compound & symmetry & system & theory & remark & result \\
\hline
4H-SiC & - & (F$_{i}$–Si$_{C}$) defect complex, C site with quasi-cubic stacking, spin magnetic moments of 1 μB in the +2 charge state and 0 μB in the +1 charge state, with the +1 state in a metastable atomic configuration & r2SCAN + one-dimensional multiphonon theory with HSE06 coupling & one charge is never the lowest (negative U); the carrier changes its orbital on the way; one charge would lose its carrier to a band; from an extrapolated curve; other routes probably dominate; such values missed their lab check badly, and real capture can be far faster & direct multiphonon capture cross-section at 300 K (electron capture at charge +2) 7.2e-22 cm² \\
bixbyite In$_{2}$O$_{3}$ & No. 206 & (V$_{In}$–Zn$_{In}$) defect complex, at In sites with 6 O neighbors (average 2.18 Å) and 6 O neighbors (average 2.19 Å), spin moment 3 μB in the +1 charge state and 2 μB in the 0 charge state & HSE06 + one-dimensional multiphonon theory & the same atoms are lower as another defect; the spin is unsure; the carrier changes its orbital on the way; other routes probably dominate; depends on where the coupling is taken; such values missed their lab check badly, and real capture can be far faster & direct multiphonon capture cross-section at 300 K (electron capture at charge +1) 5.4e-16 cm²; direct multiphonon capture cross-section at 150 K (electron capture at charge +1) 2.3e-16 cm²; direct multiphonon capture cross-section at 450 K (electron capture at charge +1) 9.6e-16 cm²; direct multiphonon capture coefficient at 300 K (electron capture at charge +1) 1.4e-08 cm³/s; activation energy of the capture cross-section near 300 K (electron capture at charge +1) 0.04 eV \\
wurtzite AlN & P63mc & C on N's site next to a vacancy of Al, net spin 1 μB at charge -1 and 0 μB at charge -2 & HSE06 + one-dimensional multiphonon theory & one charge is never the lowest (negative U); from an extrapolated curve; other routes probably dominate; such values missed their lab check badly, and real capture can be far faster & direct multiphonon capture cross-section at 300 K (hole capture at charge -2) 1.3e-22 cm²; direct multiphonon capture cross-section at 150 K (hole capture at charge -2) 1.3e-22 cm²; direct multiphonon capture cross-section at 450 K (hole capture at charge -2) 2.7e-22 cm²; direct multiphonon capture coefficient at 300 K (hole capture at charge -2) 1.2e-15 cm³/s; activation energy of the capture cross-section near 300 K (hole capture at charge -2) 0.02 eV \\
diamond cubic Si & No. 227 & (Si$_{i}$–Sb$_{Si}$) defect complex, total magnetic moment 0 μB for q = +3 and 1 μB for q = +2, metastable configuration at q = +2 & HISS + one-dimensional multiphonon theory with HSE06 coupling & the pair isn't bound at some charges; the carrier changes its orbital on the way; such values missed their lab check badly, and real capture can be far faster & direct multiphonon capture cross-section at 300 K (hole capture at charge +2) 7.2e-18 cm² \\